Calculated properties

| Crystal | Space group | Case | Method | Remark | Volume [Å³ per atom] |
|---|---|---|---|---|---|
| LiH3NCl | P2_1 | - | MACE-MPA-0+D3(BJ) (machine-learned potential) | - | 12 |
| ScAuAg | I4mm | - | DFT (PBEsol) | - | 18 |
| ZrNbMn4 | F-43m | spins parallel | GAM | doubtful | 14 |
| In2Al4N5As | P3m1 | - | r2SCAN meta-GGA | - | 14 |
| Cu4ZnHgGe2S2Se6 | Cm | -1.5% isotropic strain within the (001) plane | r2SCAN meta-GGA | - | 21 |
| Mo2NbGe2 | P4/mbm | - | r2SCAN meta-GGA | - | 16 |
| In2GaAl2N5 | I-4m2 | - | mBEEF | - | 12 |
| HfZr2Ni4Ge4 | Immm | [100] axis strained uniaxially by -0.5% | DFT (PBEsol) | - | 15 |
| PdSi2 | C2/m | - | DFT (PBEsol) | - | 15 |
| HgMg3Se2Te2 | R3m | - | DFT (PBEsol) | - | 30 |
| NbRh8 | I4/mmm | - | DFT (PBEsol) | - | 14 |
| Fe3Au5CoNi | Pm | - | PET-OMat-S (machine-learned potential) | - | 15 |